formula	symmetry	case	method	remark	E_vac − E_CBM [eV]
Cd3ZnS4	R3m	(11-20) surface, 10.1 Å film	r2SCAN meta-GGA	-	4.09
CsCNSe	Pnma	(010) surface, 15.9 Å film	HSE06 hybrid DFT	-	1.11
(010) double perovskite MgLa2PtO6 surface	-	11.3 Å film	r2SCAN+D3(BJ)-ATM	-	4.55
F2 H1 Tl1	-	(100)-oriented slab, about 9 Å thick (on the ordered crystal's own axes)	MVS	-	3.00
Ca4AgCuN2 (calcium silver copper nitride)	Amm2	(010) facet, 3.5 Å film	HISS	-	1.99
Ba-Sr-Ag-Bi compound BaSrAgBi	F-43m	(110) facet, 11.5 Å film	DFT-LDA	-	3.13
Li2MgZnN2 (lithium magnesium zinc nitride)	R3m	(11-20) facet, 6.9 Å film	r2SCAN meta-GGA	-	2.18
CsKSiH6	F-43m	(110) surface, 11.4 Å film	HSE06 hybrid DFT	-	1.70
(11-20) Ga2 In3 P4 Sb1 surface	R3m	8.2 Å film	HSE06 hybrid DFT	-	3.68
InGa2As2Sb	Cm	(010) surface, 10.5 Å film	HSE06 hybrid DFT	-	3.85
YAgSnTe3 (yttrium silver tin telluride)	P21/m	(001) facet, 9.4 Å film	vdW-DF2	-	4.37
KCuTe (potassium copper telluride)	P63/mmc	(11-20) facet, 6.6 Å film	DFT-LDA	-	2.66
Ga2 In2 S3 Se1	Cm	freestanding sheet, 2 layers	DFT-LDA	doubtful	4.56
BaN3Cl	P21/m	(010) surface, 4.4 Å film	HISS	-	1.52
InSbSeTe2	-	neutral Se vacancy in a sheet, 35-atom cell	EV93	doubtful	4.00
CsPbAs	R3m	(010) surface, 19.6 Å film	HISS	-	2.24